DFT results

the aqueous half-reaction [WO2F(OH)(H2O)2] + H⁺ + e⁻ ⇌ [WOF(OH)2(H2O)2]; PBE0-D3(BJ)/SMD//B3LYP-D4 with 12 explicit outer waters (remark: the method's mean absolute error on like measurements is 0.19 V); standard half-cell reduction potential versus SHE: -0.35 V